{"compound": "ordered Ca2SnTe0.5Se2.5", "space_group": "C2/m", "method": "HSE06", "energy of formation [eV per atom]": -1.50}
{"compound": "In3Ga2Sb5", "space_group": "R3m", "method": "PET-OMat-S (machine-learned potential)", "energy of formation [eV per atom]": -0.10}
{"compound": "ordered Ta0.5Nb0.5SiAs", "space_group": "P4mm", "method": "MS1", "energy of formation [eV per atom]": -0.50}
{"compound": "CuInW2O8", "space_group": "C2/c", "method": "HSE06", "energy of formation [eV per atom]": -1.81}
{"compound": "VFe2Al", "space_group": "Fm-3m", "method": "PBEsol", "energy of formation [eV per atom]": -0.46}
{"compound": "NaZnCdAlSe3S", "space_group": "P1", "method": "PBEsol", "energy of formation [eV per atom]": -0.82}
{"compound": "SnWS4", "space_group": "P-6m2", "method": "rVV10", "energy of formation [eV per atom]": -0.45}
{"compound": "Ag3AlGa2Se6", "space_group": "P31m", "method": "PET-OMat-S (machine-learned potential)", "energy of formation [eV per atom]": -0.37}
{"compound": "Ba4Zr3PbO12", "space_group": "Im-3m", "method": "r2SCAN+rVV10", "energy of formation [eV per atom]": -3.26}
{"compound": "Pb2InO3F", "space_group": "P4/nmm", "method": "PBEsol", "energy of formation [eV per atom]": -1.45}
{"compound": "Hf3NbN3", "space_group": "R3m", "method": "OFR2", "remark": "doubtful: it includes the strain energy of another functional's geometry", "energy of formation [eV per atom]": -1.51}
{"compound": "Nb2NiAl3", "space_group": "R-3m", "method": "PBEsol", "energy of formation [eV per atom]": -0.50}
{"compound": "V3Fe5", "space_group": "R32", "method": "PET-OMat-S (machine-learned potential)", "energy of formation [eV per atom]": -0.10}
{"compound": "SrAlSn", "space_group": "P-6m2", "method": "RPA@r2SCAN", "energy of formation [eV per atom]": -0.49}
{"compound": "Ta3TiC4", "space_group": "Pmmm", "method": "LDA", "energy of formation [eV per atom]": -0.77}
{"compound": "Zr8Pd", "space_group": "I4/mmm", "method": "r2SCAN+SOC", "energy of formation [eV per atom]": -0.07}